Compound & Space group & System & Theory & Remark & Substitution energy [eV] \\
\hline
α-quartz silica & P3$_2$21, no. 154 & N replacing O, 1/18 substitution & SevenNet-0 (machine-learned potential) & - & 5.46 \\
Ba2AgSb & Fm-3m & Pb substituting for Sb, 1 in 8 & DFT (PBEsol) & doubtful & 1.06 \\
ordered W$_{0.5}$Mo$_{0.5}$Se$_2$ & P$\bar{6}$m2, no. 187 & vanadium replacing W, 1/4 substitution & vdW-DF-cx & doubtful: it includes the strain energy of another functional's geometry & -0.44 \\
defect chalcopyrite zinc gallium telluride & I$\bar{4}$, no. 82 & Pb replacing Ga (site 1 of 2), 1/10 substitution & DFT (PBE) & doubtful & 1.04 \\